First-principles data

CaF6Nb (R-3m), temperature: 800 by PET-OMat, by classical dynamics at 300 K => linear thermal expansion coefficient at room temperature from molecular dynamics with a universal interatomic potential -5.2 ppm/°C